Computed values

Crystal; Space group; Case; Theory; Remark; Result
(010)-oriented orthorhombic PdSi surface; -; 3.5-Å-thick slab; PET-OMAD-S (machine-learned potential); -; γ_surf 1.46 J/m²
Nb; -; (110)-oriented slab, ca. 12 Å thick, outermost niobium exchanged for silver; DFT-PBE; -; "mean nearest-neighbour distance 2.837 Å; height difference Δz between the highest and lowest atoms 9.307 Å; distance from a substituted site to the nearest host atom in the film 2.888 Å"
MoP2Ti; Imm2, #44; -; DFT-PBE; -; Debye temperature (elastic) 573.2 K
CdHgMgO3; Cm, #8; -; DFT (r2SCAN); -; "D_calc 7.084 g/cm^3; mean nearest-neighbour distance 2.064 Å; length of lattice vector a 15.23 Å; lattice parameter b 3.432 Å; c lattice constant 7.098 Å; lattice parameter β (conventional cell) 103.2 °"
cubic diamond (C); -; (111) face, H-terminated 16.5 Å slab; DFT-PBE; -; IP 3.46 eV
AlN5Sc4; C2/m, #12; -; PET-OMat-S (machine-learned potential); without LO-TO splitting; highest-frequency Γ mode without LO–TO splitting 647 cm^-1
FeS2; -; (001) film, about 8 Å thick, with Se for the outermost S; HSEsol; -; calculated E_gap 1.87 eV
Ge7Si5; P1, #1; bismuth dopant on a germanium site (Bi_Ge) (next to 3 Ge and 1 Si), 1 out of 21; PET-OMAD-S (machine-learned potential); -; ΔE_sub 1.20 eV
BeAgGaS3; P-1; (100) surface, 14.6 Å film; DFT-PBE; doubtful: it includes the strain energy of another functional's geometry; γ_surf 0.60 J/m²
GeSi5; P3m1; Ga substituting for Ge (site 2 of 2), 1 in 6; vdW-DF; -; calculated energy gap between occupied and unoccupied states 0.000 eV
Al2InGa3Sb6; P31m; -; DFT-PBEsol; -; B0 50 GPa
Mn2NiPd; P4/mmm, #123; -; DFT-PBEsol; -; B0 165 GPa